Calculated properties

Q: What does DFT-r2SCAN give for rhombohedral Co4PtNi2 (R3m)?
A: The density of states within about 0.2 eV of the Fermi energy is 0.958 states/eV per atom, the spin polarization near EF is -70.79 % and the maximum atom-resolved spin moment is 2.016 μB.